* clean (110) surface of tungsten, reaction MoCl5 → MoCl4* + Cl* at a full inhibitor layer of butylsilane (bound by SiH3(nBu) → SiC4H11* + ½ H2; 4.7 per nm²), 1.48 nm² surface unit cell: r2SCAN+rVV10 (remark: other bonds change too; the inhibitors move aside, over an unknown barrier) atoms-in-molecules (AIM) charge of the reacting Mo atom at the transition state 1.32 e, atoms-in-molecules (AIM) charge of the reacting Cl atom at the transition state -0.60 e
* bare Cu(111), tricarbonyl(1,3-cyclohexadiene)ruthenium adsorbed on a full inhibitor layer of 3-hexyne (bound by hexyne → C6H9* + ½ H2; 2.7 per nm²), less one molecule per cell,, 1.48 nm² cell, gas at 10 Pa: transition-state theory on optB88-vdW//r2SCAN+rVV10 (remark: not checked against measurements; the inhibitors move aside, over an unknown barrier; with estimated vibrations) log10(θ) at adsorption-desorption equilibrium for the intact molecule, 250 °C, reactions ignored -5.4
* bare W-terminated (0001) WC, reaction C4H12NSi* → CH3* + C3H9NSi* at a full inhibitor layer of (dimethylamino)trimethylsilane (bound by SiMe3(NMe2) → SiC4H12N* + CH3*; 1.1 per nm²), 0.88 nm² surface unit cell: r2SCAN+rVV10 atoms-in-molecules (AIM) charge of the reacting Si atom at the transition state 1.30 e, atoms-in-molecules (AIM) charge of the reacting C atom at the transition state -0.38 e, atoms-in-molecules (AIM) charge of the reacting N atom at the transition state -1.47 e
* amorphous HfO2 with 6.7×10¹⁴ OH/cm², reaction O-H* + HfCp(OMe)3 → O-Hf(C5H5)(OMe)2* + MeOH (HfCp(OMe)3 = (cyclopentadienyl)trimethoxohafnium) at a full inhibitor layer of (dimethylamino)trimethylsilane (bound by SiMe3(NMe2) + H* → SiC3H9* + C2H7N; 2.5 per nm²), less one molecule per cell,, 1.19 nm² surface unit cell, gas-phase pressure of 10 Pa: transition-state theory on r2SCAN+rVV10 (remark: not checked against measurements; one patch of a glass that a learned potential made; with estimated vibrations) log10 of the site-normalised net rate (s⁻¹) at 150 °C, parallel reactions not considered 0.2, log10 of the site-normalised net rate (s⁻¹) at 250 °C, parallel reactions not considered -0.2, log10 of the site-normalised net rate (s⁻¹) at 350 °C, parallel reactions not considered -0.8
* bare TiN(100), reaction SiMe2(C2H4CF3)(NMe2) → C7H15F3NSi* + H* (by C-H scission, with the H going to the surface's N; SiMe2(C2H4CF3)(NMe2) = (dimethylamino)dimethyl(3,3,3-trifluoropropyl)silane), 1.16 nm² cell: rev-vdW-DF2//r2SCAN+rVV10 (remark: not checked against measurements) annealed-surface reaction energy, separated reactants to adsorbed products -0.21 eV
* amorphous Si3N4 with 4.3 NH2 and 4.3 NH per 100 Å² of surface, reaction N-[C3H7Cl2Si]* + MoO2Cl2 → N-MoOCl2(O[C3H7Cl2Si])* at a full inhibitor layer of trichloro(propyl)silane (bound by Si(nPr)Cl3 + H* → SiC3H7Cl2* + HCl; 2.6 per nm²), 1.16 nm² surface unit cell, gas-phase pressure of 10 Pa: transition-state theory on rev-vdW-DF2//r2SCAN+rVV10 (remark: not checked against measurements; its edge-sharing tetrahedra may be unusually reactive; one patch of a glass that a learned potential made; the slab has a lower form; the top may be a constrained point on the way into the layer; with estimated vibrations) log k (base 10, k in s⁻¹) for the surface reaction from the adsorbed state at 400 °C -5.3
* α-cristobalite SiO2(101) slab terminated with OCH3 at 4.9 groups/nm², Mo(CO)6 adsorbed, 1.63 nm² surface unit cell: optB88-vdW//r2SCAN+rVV10 (remark: not checked against measurements; a lower, reacted state exists) molecular adsorption energy (negative if bound) -0.65 eV
* clean (0001) surface of ruthenium, reaction C11H19O2* + H2O → Hthd + OH* at a full inhibitor layer of 2,2,6,6-tetramethyl-3,5-heptanedione (enol) (bound by Hthd → C11H19O2* + ½ H2; 1.9 per nm²), 1.57 nm² surface unit cell, gas-phase pressure of 10 Pa: transition-state theory on optB88-vdW//r2SCAN+rVV10 (remark: r2SCAN+rVV10 missed its lab check on layers' densities and losses; the loss may only thin the layer; the reference surface relaxed to a lower form) log10 of the site-normalised net rate (s⁻¹) at 150 °C, parallel reactions not considered 1.1, log10 of the site-normalised net rate (s⁻¹) at 250 °C, parallel reactions not considered 3.7, log10 of the site-normalised net rate (s⁻¹) at 350 °C, parallel reactions not considered 4.3, log10 of the site-normalised net rate (s⁻¹) at 450 °C, parallel reactions not considered 4.5
* clean (111) surface of platinum, reaction C5H7O2* + H2O → Hacac + OH* at a full inhibitor layer of acetylacetone (enol) (bound by Hacac → C5H7O2* + ½ H2; 2.4 per nm²), 1.67 nm² surface unit cell, gas-phase pressure of 10 Pa: transition-state theory on r2SCAN+rVV10 (remark: this method missed its lab check on layers' densities and losses; other bonds change too) Arrhenius-form activation energy for release of the gaseous product from the surface at 250 °C 0.98 eV, log₁₀ of the Arrhenius prefactor for desorption of the gaseous reaction product, in s⁻¹, at 250 °C 18.3, log10[k_des(product) (s⁻¹)] at 250 °C 8.9
* (0001) face of 4H-SiC with a single OH on every outermost silicon, reaction O-H* + Hf(MeCp)2Me(OMe) → O-Hf(MeCp)2Me* + MeOH (Hf(MeCp)2Me(OMe) = methoxo(methyl)bis(methylcyclopentadienyl)hafnium), 0.98 nm² surface unit cell: r2SCAN+rVV10 (remark: this method missed its lab check on barriers; on the hexagonally stacked one of this polytype's two terraces) E_a from the adsorbed state 1.61 eV, apparent activation energy relative to the separated reactants 0.79 eV
* hydroxylated hexagonal La2O3(0001), with 10.0 OH per nm², reaction MoO2Cl2 → MoO2Cl* + Cl* at a full inhibitor layer of aniline (bound by aniline + OH* → C6H6N* + H2O; 3.3 per nm²), less one molecule per cell,, 1.20 nm² cell, gas at 10 Pa: transition-state theory on r2SCAN+rVV10 (remark: not checked against measurements; from a constrained structure, not a true saddle; the slab has a lower form; the surface has many forms, and lower ones may exist; with estimated vibrations) log10 of the prefactor of the reaction from the adsorbed state in s⁻¹ at 400 °C 14.3, log k (base 10, k in s⁻¹) for the surface reaction from the adsorbed state at 400 °C 11.4
* Ge(100)-(2×1), with one H on each dimer atom, reaction Ge-H* + MoO2Cl2 → Ge-(MoO2Cl2·H)*, 1.28 nm² cell: optB88-vdW//r2SCAN+rVV10 (remark: not checked against measurements) reaction energy with the products still adsorbed, referenced to the separated reactants -0.28 eV